First-principles data

- α-cristobalite SiO2(101) with a single-silanol density of 4.9 nm⁻², band of the bend of OH bonded to Si (mixed with the motion of the slab's own bonds; Si-O stretch of OH bonded to Si; the higher in wavenumber of 2 such; 3 modes per cell) at the reacting site before the step O-H* + Mo(NtBu)2(NMe2)2 → O-Mo(NtBu)2(NMe2)* + HNMe2, 1.6 nm² cell: PBEsol (remark: not checked against measurements) surface-normal component of the infrared intensity per cell 31 km/mol
- Si(001)-2×1 with all other surface sites capped by H, band of the antisymmetric Si-H stretch of SiH2 bonded to Cl and Si (one mode per cell) at the reacting site after the step SiH2Cl2(g) → SiH2Cl* + Cl* (at the two atoms of one dimer (bare Si and bare Si)), 2.4 nm² cell: rev-vdW-DF2 (remark: not checked against measurements; the product may have lower forms) surface-normal component of the infrared intensity per cell 3.1 km/mol
- β-Si3N4(0001) (NH2: 6.0 nm⁻², NH: 6.0 nm⁻²), band of the bend of NH bonded to two Si (one mode per cell) at the reacting site before the step N-MoF5* + NH3 → N-MoF4(NH2)* + HF (earlier: MoF6 binds at N-H and loses F as HF; one surface proton had also moved), 1.5 nm² cell: rev-vdW-DF2 (remark: not checked against measurements) surface-normal component of the infrared intensity per cell 5.3 km/mol
- hydroxylated (0001) surface of α-Al2O3 at a bridging OH coverage of 15.3 nm⁻², band of the O-H stretch of OH bonded to two Al and Hf (one mode per cell) at the reacting site after the step O-H* + Hf(OMe)4 → O-Hf(OMe)3* + MeOH, 1.4 nm² cell: PBEsol (remark: not checked against measurements; the product may have lower forms) surface-normal component of the infrared intensity per cell 1.7 km/mol